{"formula": "ordered Ga0.75Al0.25P", "sg": "#215", "case": "Ga-site Ag (Ag_{Ga}), ordered alloy", "xc": "DD-RSH-CAM", "zero-phonon line for electron capture in charge state -1 [eV]": 1.30, "reorganisation energy λ for electron capture by a centre of charge -1 [eV]": 0.18, "avg. phonon energy (e⁻ capture at q = -1) [meV]": 33, "lower limit of the Huang-Rhys parameter for electron capture at q = -1": 5.5, "classical nonradiative multiphonon (NMP) barrier for electron capture in charge state -1 [eV]": 1.77, "free-to-bound emission peak (radiative electron capture, initial q = -1) [eV]": 1.12}
{"formula": "ordered Mg0.5Zn0.5O", "sg": "#26", "case": "Zn-site Mn (Mn_{Zn}), ordered alloy", "xc": "DD-RSH-CAM", "remark": "this method missed its lab check on levels", "zero-phonon line for electron capture in charge state +1 [eV]": 3.37, "reorganisation energy λ for electron capture by a centre of charge +1 [eV]": 1.64, "avg. phonon energy (e⁻ capture at q = +1) [meV]": 83, "lower limit of the Huang-Rhys parameter for electron capture at q = +1": 19.9, "classical nonradiative multiphonon (NMP) barrier for electron capture in charge state +1 [eV]": 0.46, "free-to-bound emission peak (radiative electron capture, initial q = +1) [eV]": 1.73}
{"formula": "rock-salt PbSe", "sg": "Fm-3m", "case": "interstitial Cr", "xc": "r²SCAN+rVV10 with HSE06 band edges", "remark": "a lower state may be missing; a charge may not be stable; this method missed its lab check on levels", "zero-phonon line for electron capture in charge state +2 [eV]": 0.53, "reorganisation energy λ for electron capture by a centre of charge +2 [eV]": 0.22, "avg. phonon energy (e⁻ capture at q = +2) [meV]": 14, "lower limit of the Huang-Rhys parameter for electron capture at q = +2": 14.9, "classical nonradiative multiphonon (NMP) barrier for electron capture in charge state +2 [eV]": 0.12, "emission bandwidth at room temperature for electron capture by a center of charge +2 [eV]": 0.25}
{"formula": "Zn4SeS3", "sg": "P-43m", "case": "interstitial Fe, an ordered alloy", "xc": "DD-RSH-CAM", "remark": "a lower state may be missing; this method missed its lab check on levels", "0–0 transition energy for hole capture starting from charge state +1 [eV]": 2.45, "Franck–Condon relaxation energy on hole trapping by the +1 charge state [eV]": 0.50, "⟨ħω⟩ (h⁺ capture, initial q = +1) [meV]": 33, "lower bound on the Huang–Rhys factor S for hole capture in charge state +1": 15.2, "classical energy barrier for hole capture by multiphonon emission at charge +1 [eV]": 1.90, "PL band maximum ħω_max for radiative capture of a VBM hole in charge state +1 [eV]": 1.95}
{"formula": "Aurivillius-phase strontium bismuth tantalate", "sg": "#36", "case": "Ta-site Pt (Pt_{Ta})", "xc": "r²SCAN with HSE06 band edges", "remark": "a charge may not be stable", "zero-phonon line for electron capture in charge state 0 [eV]": 2.55, "reorganisation energy λ for electron capture by a centre of charge 0 [eV]": 0.74, "avg. phonon energy (e⁻ capture at q = 0) [meV]": 65, "lower limit of the Huang-Rhys parameter for electron capture at q = 0": 11.4, "classical nonradiative multiphonon (NMP) barrier for electron capture in charge state 0 [eV]": 1.12, "emission bandwidth at room temperature for electron capture by a center of charge 0 [eV]": 0.56}
{"formula": "ordered Mg0.5Zn0.5Se", "sg": "#115", "case": "Pd in an interstitial position (Pd_{i}), ordered alloy", "xc": "DD-RSH-CAM", "remark": "a lower state may be missing; this method missed its lab check on levels", "zero-phonon line for electron capture in charge state +1 [eV]": 2.35, "reorganisation energy λ for electron capture by a centre of charge +1 [eV]": 0.88, "free-to-bound emission peak (radiative electron capture, initial q = +1) [eV]": 1.47, "emission bandwidth at room temperature for electron capture by a center of charge +1 [eV]": 0.51}
{"formula": "zinc blende SZn", "sg": "F-43m, no. 216", "case": "B substitutional on Zn", "xc": "DD-RSH-CAM", "remark": "a charge may not be stable; this method missed its lab check on levels", "0–0 transition energy for hole capture starting from charge state 0 [eV]": 3.71, "Franck–Condon relaxation energy on hole trapping by the 0 charge state [eV]": 1.16, "⟨ħω⟩ (h⁺ capture, initial q = 0) [meV]": 27, "lower bound on the Huang–Rhys factor S for hole capture in charge state 0": 43.0, "classical energy barrier for hole capture by multiphonon emission at charge 0 [eV]": 1.41, "PL band maximum ħω_max for radiative capture of a VBM hole in charge state 0 [eV]": 2.55}
{"formula": "zircon-type hafnium silicate", "case": "N in an interstitial position (N_{i})", "xc": "hybrid DFT (HSE06)", "remark": "a lower state may be missing; this method missed its lab check on levels", "zero-phonon line for electron capture in charge state 0 [eV]": 4.12, "reorganisation energy λ for electron capture by a centre of charge 0 [eV]": 1.64, "avg. phonon energy (e⁻ capture at q = 0) [meV]": 81, "lower limit of the Huang-Rhys parameter for electron capture at q = 0": 20.4, "classical nonradiative multiphonon (NMP) barrier for electron capture in charge state 0 [eV]": 0.94, "free-to-bound emission peak (radiative electron capture, initial q = 0) [eV]": 2.48}
{"formula": "MgZn3Se4", "sg": "P-43m", "case": "vanadium (V, which isn't a vacancy) on Mg's site, an ordered alloy", "xc": "hybrid DFT (HSE06)", "remark": "this method missed its lab check on levels", "0–0 transition energy for hole capture starting from charge state 0 [eV]": 1.48, "Franck–Condon relaxation energy on hole trapping by the 0 charge state [eV]": 0.40, "⟨ħω⟩ (h⁺ capture, initial q = 0) [meV]": 22, "lower bound on the Huang–Rhys factor S for hole capture in charge state 0": 17.6, "classical energy barrier for hole capture by multiphonon emission at charge 0 [eV]": 0.74, "PL band maximum ħω_max for radiative capture of a VBM hole in charge state 0 [eV]": 1.08}
{"formula": "ordered Mg0.125Zn0.875Se", "sg": "#216", "case": "Zn-site Rh (Rh_{Zn}), ordered alloy, Wyckoff position 4b, coordinated by 4 Se at an average distance of 2.47 Å", "xc": "r²SCAN with HSE06 band edges", "zero-phonon line for electron capture in charge state +1 [eV]": 1.94, "reorganisation energy λ for electron capture by a centre of charge +1 [eV]": 0.20, "avg. phonon energy (e⁻ capture at q = +1) [meV]": 25, "lower limit of the Huang-Rhys parameter for electron capture at q = +1": 8.0, "classical nonradiative multiphonon (NMP) barrier for electron capture in charge state +1 [eV]": 3.89, "emission bandwidth at room temperature for electron capture by a center of charge +1 [eV]": 0.25}
{"formula": "zircon-type ZrSiO4", "case": "O-site C (C_{O})", "xc": "r²SCAN with HSE06 band edges", "remark": "an unsure finite-size correction", "zero-phonon line for electron capture in charge state +4 [eV]": 3.35, "reorganisation energy λ for electron capture by a centre of charge +4 [eV]": 1.25, "avg. phonon energy (e⁻ capture at q = +4) [meV]": 119, "classical nonradiative multiphonon (NMP) barrier for electron capture in charge state +4 [eV]": 0.88, "emission bandwidth at room temperature for electron capture by a center of charge +4 [eV]": 0.92}
{"formula": "tetragonal BaTiO3", "sg": "P4mm", "case": "Mn on Ba's site", "xc": "DD-RSH-CAM", "remark": "the perfect host is probably unstable at 0 K; this method missed its lab check on levels", "0–0 transition energy for hole capture starting from charge state 0 [eV]": 2.25, "Franck–Condon relaxation energy on hole trapping by the 0 charge state [eV]": 1.94, "⟨ħω⟩ (h⁺ capture, initial q = 0) [meV]": 37, "lower bound on the Huang–Rhys factor S for hole capture in charge state 0": 52.1, "classical energy barrier for hole capture by multiphonon emission at charge 0 [eV]": 0.01}
{"formula": "cuprite (cuprous oxide)", "case": "Cu-site Rh (Rh_{Cu})", "xc": "hybrid DFT (HSE06)", "0–0 transition energy for hole capture starting from charge state -1 [eV]": 1.52, "Franck–Condon relaxation energy on hole trapping by the -1 charge state [eV]": 0.10, "PL band maximum ħω_max for radiative capture of a VBM hole in charge state -1 [eV]": 1.42, "emission linewidth at room temperature for hole capture by the -1 charge state [eV]": 0.17}
{"formula": "InAl₃P₄ (indium aluminum phosphide)", "sg": "No. 215", "case": "Bi-on-Al substitution, ordered phase of the alloy", "xc": "r²SCAN with HSE06 band edges", "zero-phonon line for electron capture in charge state +1 [eV]": 1.24, "reorganisation energy λ for electron capture by a centre of charge +1 [eV]": 0.18, "avg. phonon energy (e⁻ capture at q = +1) [meV]": 42, "lower limit of the Huang-Rhys parameter for electron capture at q = +1": 4.3, "classical nonradiative multiphonon (NMP) barrier for electron capture in charge state +1 [eV]": 1.52, "emission bandwidth at room temperature for electron capture by a center of charge +1 [eV]": 0.25}
{"formula": "BiSbTe3", "sg": "#10", "case": "Ta in an interstitial position (Ta_{i}), ordered alloy", "xc": "DD-RSH-CAM", "remark": "an unsure finite-size correction; a lower state may be missing; a charge may not be stable; this method missed its lab check on levels", "0–0 transition energy for hole capture starting from charge state +2 [eV]": 0.26, "Franck–Condon relaxation energy on hole trapping by the +2 charge state [eV]": 0.11}
{"formula": "wurtzite cadmium selenide", "case": "Fe in an interstitial position (Fe_{i})", "xc": "hybrid DFT (HSE06)", "remark": "a lower state may be missing; this method missed its lab check on levels", "0–0 transition energy for hole capture starting from charge state +1 [eV]": 1.20, "Franck–Condon relaxation energy on hole trapping by the +1 charge state [eV]": 0.45, "⟨ħω⟩ (h⁺ capture, initial q = +1) [meV]": 18, "lower bound on the Huang–Rhys factor S for hole capture in charge state +1": 24.9, "classical energy barrier for hole capture by multiphonon emission at charge +1 [eV]": 0.31, "PL band maximum ħω_max for radiative capture of a VBM hole in charge state +1 [eV]": 0.75}
{"formula": "corundum-type gallium oxide", "case": "Pd in an interstitial position (Pd_{i})", "xc": "DD-RSH-CAM", "remark": "a lower state may be missing; this method missed its lab check on levels", "zero-phonon line for electron capture in charge state +3 [eV]": 3.38, "reorganisation energy λ for electron capture by a centre of charge +3 [eV]": 1.52, "avg. phonon energy (e⁻ capture at q = +3) [meV]": 78, "lower limit of the Huang-Rhys parameter for electron capture at q = +3": 19.4, "classical nonradiative multiphonon (NMP) barrier for electron capture in charge state +3 [eV]": 0.57, "free-to-bound emission peak (radiative electron capture, initial q = +3) [eV]": 1.86}
{"formula": "ordered Ga0.125Al0.875N", "sg": "#8", "case": "Ga-site Gd (Gd_{Ga}), ordered alloy", "xc": "r²SCAN with HSE06 band edges + a polaron self-interaction correction", "zero-phonon line for electron capture in charge state +1 [eV]": 4.65, "reorganisation energy λ for electron capture by a centre of charge +1 [eV]": 0.64, "avg. phonon energy (e⁻ capture at q = +1) [meV]": 71, "lower limit of the Huang-Rhys parameter for electron capture at q = +1": 9.1, "classical nonradiative multiphonon (NMP) barrier for electron capture in charge state +1 [eV]": 6.27, "emission bandwidth at room temperature for electron capture by a center of charge +1 [eV]": 0.53}
{"formula": "ordered Ga0.5Al0.5Sb", "sg": "#115", "case": "Ti in an interstitial position (Ti_{i}), ordered alloy", "xc": "DD-RSH-CAM", "remark": "a lower state may be missing; this method missed its lab check on levels", "zero-phonon line for electron capture in charge state +2 [eV]": 0.75, "reorganisation energy λ for electron capture by a centre of charge +2 [eV]": 0.07, "free-to-bound emission peak (radiative electron capture, initial q = +2) [eV]": 0.68, "emission bandwidth at room temperature for electron capture by a center of charge +2 [eV]": 0.14}
{"formula": "YAG (YAG)", "sg": "#230", "case": "Y-site Sr (Sr_{Y})", "xc": "r²SCAN with HSE06 band edges + a polaron self-interaction correction", "remark": "this method missed its lab check on levels", "zero-phonon line for electron capture in charge state 0 [eV]": 4.86, "reorganisation energy λ for electron capture by a centre of charge 0 [eV]": 1.23, "avg. phonon energy (e⁻ capture at q = 0) [meV]": 67, "lower limit of the Huang-Rhys parameter for electron capture at q = 0": 18.3, "classical nonradiative multiphonon (NMP) barrier for electron capture in charge state 0 [eV]": 2.69, "emission bandwidth at room temperature for electron capture by a center of charge 0 [eV]": 0.73}
{"formula": "zinc-blende AlP", "sg": "F-43m", "case": "Gd on Al's site", "xc": "DD-RSH-CAM", "remark": "a charge may not be stable", "zero-phonon line for electron capture in charge state +1 [eV]": 2.10, "reorganisation energy λ for electron capture by a centre of charge +1 [eV]": 0.47, "avg. phonon energy (e⁻ capture at q = +1) [meV]": 30, "classical nonradiative multiphonon (NMP) barrier for electron capture in charge state +1 [eV]": 1.39, "free-to-bound emission peak (radiative electron capture, initial q = +1) [eV]": 1.63, "emission bandwidth at room temperature for electron capture by a center of charge +1 [eV]": 0.39}
{"formula": "Bi3SbTe6", "sg": "R-3m", "case": "interstitial Ta, an ordered alloy", "xc": "DD-RSH-CAM", "remark": "a charge may not be stable; a lower state may be missing; this method missed its lab check on levels", "zero-phonon line for electron capture in charge state +2 [eV]": 0.28, "reorganisation energy λ for electron capture by a centre of charge +2 [eV]": 0.10, "free-to-bound emission peak (radiative electron capture, initial q = +2) [eV]": 0.18, "emission bandwidth at room temperature for electron capture by a center of charge +2 [eV]": 0.17}
{"formula": "tellurobismuthite (bismuth telluride)", "case": "Ti in an interstitial position (Ti_{i})", "xc": "r²SCAN+rVV10 with HSE06 band edges", "remark": "a lower state may be missing; this method missed its lab check on levels", "zero-phonon line for electron capture in charge state +3 [eV]": 0.49, "reorganisation energy λ for electron capture by a centre of charge +3 [eV]": 0.08, "emission bandwidth at room temperature for electron capture by a center of charge +3 [eV]": 0.15}
{"formula": "magnesium aluminate spinel", "case": "Mg-site Sr (Sr_{Mg})", "xc": "r²SCAN with HSE06 band edges + a polaron self-interaction correction", "zero-phonon line for electron capture in charge state +1 [eV]": 5.91, "reorganisation energy λ for electron capture by a centre of charge +1 [eV]": 1.29, "avg. phonon energy (e⁻ capture at q = +1) [meV]": 83, "lower limit of the Huang-Rhys parameter for electron capture at q = +1": 15.5, "classical nonradiative multiphonon (NMP) barrier for electron capture in charge state +1 [eV]": 4.15, "emission bandwidth at room temperature for electron capture by a center of charge +1 [eV]": 0.80}